{"formula": "HfN₃RuTi", "sg": "Imm2", "xc": "PBE", "D(E) averaged from about 0.2 eV below to about 0.2 eV above EF [states/eV per atom]": 0.378}
{"formula": "(112̄0)-oriented Co₂NiSi₆ surface", "sg": "P3̄m1", "case": "5.7 Å slab", "xc": "PBEsol", "D(E) averaged from about 0.2 eV below to about 0.2 eV above EF [states/eV per atom]": 0.528}